Calculated properties

PET-MAD-S 1.6 (machine-learned potential) run on tetragonal ordered Zr0.5Ti0.5O2 (P-4m2, no. 115), at 6 GPa finished: volume = 10.3 Å³/atom
SevenNet-0 (machine-learned potential) run on trigonal In4YSc3N8 (P3m1, no. 156) finished: volume = 15.7 Å³/atom
GFN1-xTB (tight binding) run on trigonal Sn2Ge5C (P3m1, no. 156) finished: volume = 22.8 Å³/atom
SevenNet-l3i5 (machine-learned potential) run on Fe5CdO8 (F-43m) finished: volume = 11.9 Å³/atom